Computed values

DFT (LDA) gives V(Sn)⁰ (site 5 of 5) in monoclinic Sn₅Ge₄Si (space group #8) (30-atom cell) an average DOS within approximately ±0.4 eV of the Fermi level of 0.278 states/eV per atom.
BEEF-vdW gives orthorhombic CoPd₂Ni₅ (001) (space group #71) (7.5 Å film) a total magnetic moment per atom of 0.71 μB/atom.
DFT-PBEsol predicts that the (010) surface of Cr2Pd6Ni (space group Fmmm) (11.1 Å film) (remark: not the ground state) has a total magnetic moment per atom of 0.56 μB/atom.
DFT (LDA) predicts that Al(Co)⁰ (next to 12 Co) in cubic Co₇Al (space group #225) (32-atom cell) has an average DOS within approximately ±0.4 eV of the Fermi level of 1.529 states/eV per atom, a spin polarisation of the electronic states near the Fermi level of -43.88 % and a highest spin magnetic moment among all atomic sites of 1.377 μ_B.
DFT-r2SCAN predicts that Ba(Cu)⁰ in rhombohedral Ba₃Cu₃Si₂ (space group #166) (32-atom cell) has an average DOS within approximately ±0.4 eV of the Fermi level of 0.476 states/eV per atom.
Measurements on InN (P63mc) find a band gap of 0.7 eV (300 K, direct). HSEsol gives wurtzite InN (space group #186) a theoretical maximum gap around the Fermi energy of 0.629 eV and a theoretical E_LUMO − E_HOMO of 0.629 eV.
DFT-PBEsol gives Pt(Pd) in cubic ErPdCu₄ (space group #216) (1 in 4) (remark: doubtful: the cells may be in different spin or electronic states, so their differences needn't come from the stated change) an average DOS within approximately ±0.4 eV of the Fermi level of 1.105 states/eV per atom, a spin polarisation of the electronic states near the Fermi level of -58.67 %, a total spin magnetic moment of the cell of 10.64 μ_B and a highest spin magnetic moment among all atomic sites of 2.639 μ_B.
PET-OMat-S (machine-learned potential) gives the (110) surface of ZrIrNiAl (space group F-43m) (4.4 Å film) a γ_surf of 1.43 J/m^2.
DFT-r2SCAN gives cubic SrAu₄Sn (space group #216) an a of 8.022 angstrom.
SevenNet-0+D3(BJ) (machine-learned potential) gives V(Ta)⁰ (next to 6 P) in orthorhombic TaNb₂AsP₂ (space group #44) (48-atom cell, from the pure elements) an E_form of 2.55 eV.
DFT-PBEsol predicts that Zr2VCo3 (space group P63/mmc) has a volume of 13.8 Å³ per atom.
DFT-r2SCAN predicts that Te(Se) (next to 3 Cd and 1 Zn) in trigonal Cd₂ZnSe₃ (space group #157) (1 in 18) has an a of 7.329 angstrom, a unit-cell parameter c of 6.967 angstrom, an average distance from the impurity site to the 4 nearest atoms of 2.726 angstrom and a change in cell volume per atom of 1.234 %.
DFT-HSE06 gives trigonal Rb₂NaRhBr₆ (space group #164) an a of 7.513 angstrom, a unit-cell parameter c of 7.116 angstrom, a D_calc of 3.706 g/cm³, an avg. NN distance rNN of 2.749 angstrom and a minimum distance between any two atoms of 2.499 angstrom.
DFT-r2SCAN gives W-site vanadium in rhombohedral Cr₂Hf₂WC₅ (space group #166) (1 in 4) an a of 3.140 angstrom, a unit-cell parameter c of 37.21 angstrom, an average distance from the impurity site to the 6 nearest atoms of 2.148 angstrom and a change in cell volume per atom of -0.812 %.
DFT-HSE06 gives rutile SnO₂ (101) (space group #136) (8.0 Å film) an avg. NN distance rNN of 2.017 angstrom, a slab thickness between the outermost nuclei of 6.925 angstrom and a minimum distance between any two atoms of 1.960 angstrom.
DFT-r2SCAN predicts that Si(Ru)⁰ (site 3 of 5) in monoclinic Ru₄Ge₃Si₃ (space group #5) (40-atom cell, from the pure elements) has an E_form of 3.66 eV.